Calculated properties

an isolated pair of neutral Ga and Tc atoms (lowest electronic state found, head-on collision, by centre-of-mass energy) was studied in scalar-relativistic PBE0 (remark: not checked against measurements), where its distance of closest approach (at 1000 eV) equals 0.613 Å and its distance of closest approach (at 3000 eV) equals 0.440 Å.
an isolated system of one neutral lutetium atom and one neutral gold atom (lowest state found, head-on (180° c.m. scattering), c.m. energies) was studied in scalar-relativistic LDA (remark: not checked against measurements), where its distance of closest approach (at 1000 eV) equals 0.763 Å and its distance of closest approach (at 3000 eV) equals 0.580 Å.
an isolated system of one neutral strontium atom and one neutral antimony atom (lowest state found, head-on (180° c.m. scattering), c.m. energies) was studied in scalar-relativistic r²SCAN (remark: not checked against measurements), where its distance of closest approach (at 1 eV) equals 2.287 Å, its distance of closest approach (at 3 eV) equals 2.120 Å, its distance of closest approach (at 10 eV) equals 1.852 Å, its distance of closest approach (at 30 eV) equals 1.558 Å, its distance of closest approach (at 100 eV) equals 1.231 Å and its distance of closest approach (at 300 eV) equals 0.948 Å.
Within scalar-relativistic CCSD(T), an isolated system of one neutral technetium atom and one neutral indium atom (lowest state found, head-on (180° c.m. scattering), c.m. energies) (remark: not checked against measurements) is found to have a distance of closest approach (at 1000 eV) of 0.701 Å and a distance of closest approach (at 3000 eV) of 0.502 Å.
an isolated pair of neutral Xe and Tl atoms (lowest electronic state found, head-on collision, by centre-of-mass energy) was studied in scalar-relativistic r²SCAN (remark: not checked against measurements; lacks spin-orbit coupling, which matters here), where its distance of closest approach (at 1 eV) equals 2.662 Å, its distance of closest approach (at 3 eV) equals 2.353 Å, its distance of closest approach (at 10 eV) equals 1.988 Å, its distance of closest approach (at 30 eV) equals 1.659 Å and its distance of closest approach (at 100 eV) equals 1.324 Å.
an isolated system of one neutral technetium atom and one neutral tin atom (lowest state found, head-on (180° c.m. scattering), c.m. energies) was studied in scalar-relativistic r²SCAN (remark: not checked against measurements), where its distance of closest approach (at 300 eV) equals 0.947 Å, its distance of closest approach (at 1000 eV) equals 0.703 Å and its distance of closest approach (at 3000 eV) equals 0.505 Å.
Within scalar-relativistic Hartree-Fock, an isolated system of one neutral gold atom and one neutral lead atom (lowest state found, head-on (180° c.m. scattering), c.m. energies) (remark: not checked against measurements; lacks spin-orbit coupling, which matters here) is found to have a distance of closest approach (at 1 eV) of 2.200 Å, a distance of closest approach (at 3 eV) of 2.066 Å, a distance of closest approach (at 10 eV) of 1.851 Å, a distance of closest approach (at 30 eV) of 1.611 Å and a distance of closest approach (at 100 eV) of 1.331 Å.
an isolated system of one neutral iodine atom and one neutral barium atom (lowest state found, head-on (180° c.m. scattering), c.m. energies) was studied in scalar-relativistic LDA (remark: not checked against measurements), where its distance of closest approach (at 1 eV) equals 2.240 Å, its distance of closest approach (at 3 eV) equals 2.153 Å, its distance of closest approach (at 10 eV) equals 1.963 Å, its distance of closest approach (at 30 eV) equals 1.699 Å, its distance of closest approach (at 100 eV) equals 1.343 Å and its distance of closest approach (at 300 eV) equals 1.032 Å.
Within scalar-relativistic Hartree-Fock, an isolated system of one neutral antimony atom and one neutral cesium atom (lowest state found, head-on (180° c.m. scattering), c.m. energies) (remark: not checked against measurements) is found to have a distance of closest approach (at 1000 eV) of 0.752 Å and a distance of closest approach (at 3000 eV) of 0.537 Å.
an isolated system of one neutral zinc atom and one neutral platinum atom (lowest state found, head-on (180° c.m. scattering), c.m. energies) was studied in scalar-relativistic LDA (remark: not checked against measurements; lacks spin-orbit coupling, which matters here), where its distance of closest approach (at 1 eV) equals 1.779 Å, its distance of closest approach (at 3 eV) equals 1.705 Å, its distance of closest approach (at 10 eV) equals 1.557 Å, its distance of closest approach (at 30 eV) equals 1.363 Å and its distance of closest approach (at 100 eV) equals 1.114 Å.
Within scalar-relativistic CCSD(T), an isolated system of one neutral phosphorus atom and one neutral niobium atom (lowest state found, head-on (180° c.m. scattering), c.m. energies) (remark: not checked against measurements; less sure, as one determinant describes the pair poorly) is found to have a distance of closest approach (at 30 eV) of 1.283 Å.
an isolated system of one neutral fluorine atom and one neutral neon atom (lowest state found, head-on (180° c.m. scattering), c.m. energies) was studied in scalar-relativistic LDA (remark: not checked against measurements), where its distance of closest approach (at 1000 eV) equals 0.294 Å and its distance of closest approach (at 3000 eV) equals 0.1658 Å.
an isolated pair of neutral Cd and I atoms (lowest electronic state found, head-on collision, by centre-of-mass energy) was studied in scalar-relativistic ωB97M-V (remark: not checked against measurements), where its distance of closest approach (at 1 eV) equals 2.134 Å, its distance of closest approach (at 3 eV) equals 2.009 Å, its distance of closest approach (at 10 eV) equals 1.788 Å, its distance of closest approach (at 30 eV) equals 1.533 Å, its distance of closest approach (at 100 eV) equals 1.244 Å and its distance of closest approach (at 300 eV) equals 0.996 Å.
an isolated system of one neutral aluminum atom and one neutral cesium atom (lowest state found, head-on (180° c.m. scattering), c.m. energies) was studied in scalar-relativistic Hartree-Fock (remark: not checked against measurements), where its distance of closest approach (at 1000 eV) equals 0.556 Å and its distance of closest approach (at 3000 eV) equals 0.3714 Å.
Within scalar-relativistic Hartree-Fock, an isolated pair of neutral Xe and W atoms (lowest electronic state found, head-on collision, by centre-of-mass energy) (remark: not checked against measurements) is found to have a distance of closest approach (at 300 eV) of 1.024 Å, a distance of closest approach (at 1000 eV) of 0.758 Å and a distance of closest approach (at 3000 eV) of 0.557 Å.
an isolated system of one neutral copper atom and one neutral selenium atom (lowest state found, head-on (180° c.m. scattering), c.m. energies) was studied in scalar-relativistic PBE0 (remark: not checked against measurements), where its distance of closest approach (at 1000 eV) equals 0.574 Å and its distance of closest approach (at 3000 eV) equals 0.3998 Å.
an isolated system of one neutral cesium atom and one neutral hafnium atom (lowest state found, head-on (180° c.m. scattering), c.m. energies) was studied in scalar-relativistic Hartree-Fock (remark: not checked against measurements), where its distance of closest approach (at 300 eV) equals 1.017 Å, its distance of closest approach (at 1000 eV) equals 0.751 Å and its distance of closest approach (at 3000 eV) equals 0.553 Å.
Within scalar-relativistic CCSD(T), an isolated pair of neutral F and Si atoms (lowest electronic state found, head-on collision, by centre-of-mass energy) (remark: not checked against measurements) is found to have a distance of closest approach (at 1000 eV) of 0.3296 Å and a distance of closest approach (at 3000 eV) of 0.1988 Å.
Within scalar-relativistic LDA, an isolated system of one neutral oxygen atom and one neutral iodine atom (lowest state found, head-on (180° c.m. scattering), c.m. energies) (remark: not checked against measurements) is found to have a distance of closest approach (at 1000 eV) of 0.4729 Å and a distance of closest approach (at 3000 eV) of 0.3067 Å.
an isolated pair of neutral Al and Hg atoms (lowest electronic state found, head-on collision, by centre-of-mass energy) was studied in scalar-relativistic r²SCAN (remark: not checked against measurements), where its distance of closest approach (at 1000 eV) equals 0.572 Å and its distance of closest approach (at 3000 eV) equals 0.3976 Å.
Within scalar-relativistic ωB97M-V, an isolated pair of neutral Mg and Ar atoms (lowest electronic state found, head-on collision, by centre-of-mass energy) (remark: not checked against measurements) is found to have a distance of closest approach (at 1000 eV) of 0.4094 Å and a distance of closest approach (at 3000 eV) of 0.2468 Å.
an isolated system of one neutral nickel atom and one neutral xenon atom (lowest state found, head-on (180° c.m. scattering), c.m. energies) was studied in scalar-relativistic r²SCAN (remark: not checked against measurements), where its distance of closest approach (at 1000 eV) equals 0.633 Å and its distance of closest approach (at 3000 eV) equals 0.4544 Å.
Within scalar-relativistic MP2, the isolated neutral Zr–Zr diatomic system (lowest state found, head-on (180° c.m. scattering), c.m. energies) (remark: not checked against measurements; far from CCSD(T), as second order isn't enough) is found to have a distance of closest approach (at 1 eV) of 1.734 Å, a distance of closest approach (at 3 eV) of 1.682 Å and a distance of closest approach (at 10 eV) of 1.563 Å.
an isolated system of one neutral boron atom and one neutral tantalum atom (lowest state found, head-on (180° c.m. scattering), c.m. energies) was studied in scalar-relativistic PBE0 (remark: not checked against measurements; lacks spin-orbit coupling, which matters here), where its distance of closest approach (at 1 eV) equals 1.471 Å, its distance of closest approach (at 3 eV) equals 1.396 Å, its distance of closest approach (at 10 eV) equals 1.246 Å, its distance of closest approach (at 30 eV) equals 1.049 Å, its distance of closest approach (at 100 eV) equals 0.817 Å and its distance of closest approach (at 300 eV) equals 0.611 Å.
Within scalar-relativistic ωB97M-V, an isolated pair of neutral Li and In atoms (lowest electronic state found, head-on collision, by centre-of-mass energy) (remark: not checked against measurements) is found to have a distance of closest approach (at 1000 eV) of 0.330 Å and a distance of closest approach (at 3000 eV) of 0.1976 Å.
Within scalar-relativistic LDA, an isolated system of one neutral beryllium atom and one neutral vanadium atom (lowest state found, head-on (180° c.m. scattering), c.m. energies) (remark: not checked against measurements) is found to have a distance of closest approach (at 1000 eV) of 0.2846 Å and a distance of closest approach (at 3000 eV) of 0.1656 Å.
Within scalar-relativistic ωB97M-V, an isolated system of one neutral sulfur atom and one neutral hafnium atom (lowest state found, head-on (180° c.m. scattering), c.m. energies) (remark: not checked against measurements) is found to have a distance of closest approach (at 1000 eV) of 0.575 Å and a distance of closest approach (at 3000 eV) of 0.4065 Å.
an isolated system of one neutral titanium atom and one neutral palladium atom (lowest state found, head-on (180° c.m. scattering), c.m. energies) was studied in scalar-relativistic Hartree-Fock (remark: not checked against measurements), where its distance of closest approach (at 1000 eV) equals 0.596 Å and its distance of closest approach (at 3000 eV) equals 0.4102 Å.
Within scalar-relativistic ωB97M-V, an isolated pair of neutral O and Xe atoms (lowest electronic state found, head-on collision, by centre-of-mass energy) (remark: not checked against measurements) is found to have a distance of closest approach (at 1 eV) of 1.695 Å, a distance of closest approach (at 3 eV) of 1.550 Å, a distance of closest approach (at 10 eV) of 1.362 Å, a distance of closest approach (at 30 eV) of 1.170 Å, a distance of closest approach (at 100 eV) of 0.937 Å and a distance of closest approach (at 300 eV) of 0.702 Å.
an isolated system of one neutral nickel atom and one neutral rubidium atom (lowest state found, head-on (180° c.m. scattering), c.m. energies) was studied in scalar-relativistic CCSD(T) (remark: not checked against measurements; less sure, as one determinant describes the pair poorly), where its distance of closest approach (at 1 eV) equals 1.958 Å and its distance of closest approach (at 3 eV) equals 1.734 Å.
Within scalar-relativistic ωB97M-V, an isolated system of one neutral sodium atom and one neutral tantalum atom (lowest state found, head-on (180° c.m. scattering), c.m. energies) (remark: not checked against measurements) is found to have a distance of closest approach (at 300 eV) of 0.737 Å, a distance of closest approach (at 1000 eV) of 0.524 Å and a distance of closest approach (at 3000 eV) of 0.3603 Å.
Within scalar-relativistic ωB97M-V, an isolated system of one neutral aluminum atom and one neutral lead atom (lowest state found, head-on (180° c.m. scattering), c.m. energies) (remark: not checked against measurements) is found to have a distance of closest approach (at 300 eV) of 0.826 Å, a distance of closest approach (at 1000 eV) of 0.579 Å and a distance of closest approach (at 3000 eV) of 0.402 Å.